| Formula | Space group | System | Method | Remark | CBM depth below vacuum [eV] |
|---|---|---|---|---|---|
| YCu₂O₄ | I4₁/a, #88 | (211) surface, outermost layer Cu, subsurface O, from the bulk band edges | HSE06 | - | 3.97 |
| BaAgSeF | P4/nmm, #129 | (101) surface, outermost layer Se, subsurface AgF, from the bulk band edges | HSE06 | - | 3.08 |
| Sr₂Mn₃(HPO₄)₂(PO₄)₂ | P2₁/c, #14 | (100) surface, outermost layer O, subsurface Sr, from the bulk band edges | HSE06 | - | 1.00 |
| ErMoB₄ | Pbam, #55 | (100) surface, outermost layer B (out of ErMoB), subsurface B, ErMo (out of ErMoB) and B, from the bulk band edges | HSE06 | 4f levels left out | 4.21 |
| CdBeS₂ | Pmc2₁, #26 | (010) surface, outermost layer Cd, subsurface S, from the bulk band edges | HSE06 | - | 3.04 |
| AlTiW₂O₈ | P1̄, #2 | (010) surface, outermost layer 2 O, subsurface AlTiO₂, from the bulk band edges | r2SCAN+U | - | 3.28 |
| Ba₂Sr₃Sb₄ | P2₁/c, #14 | (100) surface, outermost layer Sb, subsurface Ba, from the bulk band edges | r2SCAN+rVV10 | - | 4.03 |
| Y₆RuI₁₀ | P1̄, #2 | (010) surface, outermost layer I, subsurface I and YI, from the bulk band edges | HSE06 | - | 3.58 |